Calculated properties

compound; space group; case; theory; remark; result; expt.
GeSiN2; P3m1; -; DFT-HSE06; -; calculated smallest direct gap 2.114 eV; -
PbAl2SrO6; P4/mmm, #123; under an applied pressure of 1.5 GPa; PET-OMat-S (machine-learned potential); -; volume 11.1 Å³/atom; -
HgZnS2; R3m, #160; -; GLLB-SC; -; mean electron effective mass 0.11 m_e; -
Cd6Hg2MgZnTe10; Pm; -2% biaxial strain in the (001) plane; DFT-PBE; -; calculated smallest direct gap 0.290 eV; -
CdGe2SnO5; P3m1, #156; keeping the ZnGe2SnO5 lattice; optB88-vdW; -; density of states within about 0.2 eV of the Fermi level 0.125 states/eV per atom; -
CdNiHf; P-62m, #189; -; DFT-PBE; -; largest spin moment on one atom 0.000 μB; -
WO3; P4/nmm, #129; -; GW (G0W0 from PBE); -; calculated smallest direct gap 1.127 eV; WO3 (P21/c): smallest direct gap = 3.5 eV (direct optical gap, photoelectrochemical)
Al3InZn2O8; R-3m, #166; -; BLYP; -; mean electron effective mass 0.32 m_e; -
GeS2; Pa-3, #205; -; DFT-PBEsol; -; density of states within about 0.4 eV of the Fermi level 0.409 states/eV per atom; -
BiLiCs2Cl6; Fm-3m, #225; under an applied pressure of 4 GPa; DFT-PBEsol; -; volume 25.5 Å³/atom; -
Ta2ScYO8; P2, #3; uniaxial [010] strain of +1.6%, laterally clamped; DFT-PBEsol; -; "mean distance to the nearest neighbour 1.970 Å; shortest distance from Y to its first shell of neighbours 2.196 Å; longest distance from Y to its first shell of neighbours 2.340 Å"; -
ZrSiCSn; P3m1; -; DFT-PBE; doubtful: the cell's symmetry or starting geometry may have kept it from a lower structure; volume 19.3 Å³/atom; -